We ran DSH on monoclinic AsS (arsenic monosulfide) [C2/c, no. 15] (under 6 GPa pressure) and found that its calculated band gap is 1.69 eV. As measured, AsS (realgar, P21/c) at ambient pressure has a band gap of 2.5 eV.
When Sr2IrRhZn4 [Amm2] (on the lattice of Ca2IrRhZn4) is calculated with r2SCAN+D3(BJ)-ATM+SOC, the calculated band gap is 0.00 eV.
When orthorhombic AsGa₆P₅ [C222, no. 21] (uniaxial strain ε = +1.6% along [010]) is calculated with GLLB-SC, the calculated band gap is 2.33 eV.
We ran HSE06 on α-molybdenum diboride [P6/mmm, no. 191] and found that its calculated band gap is 0.00 eV. As measured, it has a band gap of 0 eV (hexagonal, metallic, no gap).
When monoclinic ordered PbSe₀.₆Te₀.₄ [C2/m, no. 12] (under 1.5 GPa pressure) is calculated with GW (G0W0@r2SCAN), the calculated band gap is 0.83 eV.
We ran LDA on LuZrInAl [P4mm] (on the lattice of HfZrInAl) and found that its calculated band gap is 0.00 eV.
We ran revPBE0 on trigonal Al₅AsInSb₅ [P3m1, no. 156] and found that its calculated band gap is 1.26 eV.
We ran HSE06 on rhombohedral ordered Ga₀.₂₅Al₀.₇₅P₀.₇₅As₀.₂₅ [R3m, no. 160] and found that its calculated band gap is 1.98 eV.
When monoclinic Co-Cu-Al-In compound Co₆Cu₃AlIn₂ [C2/m, no. 12] is calculated with HSE06, the calculated band gap is 0.00 eV.
When tetragonal NbO₅Sb [P4/nmm, no. 129] is calculated with sX-LDA, the calculated band gap is 3.65 eV.
We ran TASK on tetragonal niobium silicide (Nb₇Si) [I4/mmm, no. 139] and found that its calculated band gap is 0.00 eV.
When orthorhombic ordered Y₂Te₀.₇₅Se₀.₂₅ [Amm2, no. 38] is calculated with HISS, the calculated band gap is 0.00 eV.
We ran PBEsol on orthorhombic Ti-Nb-Ni-Pt compound TiNb₅NiPt [Pmm2, no. 25] and found that its calculated band gap is 0.00 eV.
We ran LDA on orthorhombic ordered IrRh₂Al₁.₅Ga₁.₅ [Pmmm, no. 47] and found that its calculated band gap is 0.00 eV.
When Ag3Te6BrCl2 [P1] is calculated with HSE03, the calculated band gap is 0.00 eV.
When pyrochlore bismuth stannate (ε_biax = +2% in the (110) plane) is calculated with DD-r2SCANH, the calculated band gap is 4.19 eV. Experimentally, unstrained Bi2Sn2O7 (phase not stated) has an optical gap of 2.79 eV (powder, direct-transition Tauc plot, UV-vis diffuse reflectance).
When Cd4Hf3SnO12 [P-1] (+3% uniaxial strain along [001]) is calculated with PBEsol, the calculated band gap is 2.07 eV.
When tetragonal Cl₅Rb₂SbSe [I4mm, no. 107] is calculated with vdW-DF3-opt1, the calculated band gap is 0.00 eV.
When monoclinic iron titanium telluride (FeTi₂Te₄) [C2/m, no. 12] is calculated with HSEsol+SOC, the calculated band gap is 0.00 eV.
We ran HSE06 on rhombohedral Y-Zn-Al compound Y₄Zn₂Al [R3̄m, no. 166] and found that its calculated band gap is 0.00 eV.
We ran SG4 on Ir6InAl [P4/mmm] and found that its calculated band gap is 0.00 eV.
When trigonal manganese nickel antimonide (MnNiSb₂) [P3̄m1, no. 164] is calculated with HSE12 (remark: not the ground state), the calculated band gap is 0.00 eV.
When rhombohedral nickel lead chloride (NiPbCl₆) [R3̄, no. 148] is calculated with HSE06, the calculated band gap is 1.28 eV.
When rhombohedral gadolinium silver sulfide (GdAgS₂) [R3̄m, no. 166] is calculated with ωB97X, the calculated band gap is 7.29 eV.